DFT results

LaTi7Ni4 (Imm2), far pair; HSE06 hybrid DFT (remark: doubtful: it includes the strain energy of another functional's geometry); interaction energy of the pair (negative for attraction): -1.136 eV